Calculated properties

Q: What does DD-PBE0 on HSE06 geometries give for the N_O–V_Mg complex in Mg1 O1 (space group #225) (charge 0, spin 1/2, about Cs symmetry, nucleus: Mg with 5 O at 2.00 to 2.15 Å, 2.55 Å from the atom with the most spin) (remark: this charge is never the stable one; the isotropic part lacks core polarization)?
A: The ²⁵Mg isotropic hyperfine coupling constant is 0.24 MHz and the ²⁵Mg axial hyperfine parameter b (A∥ = a + 2b) is -0.36 MHz.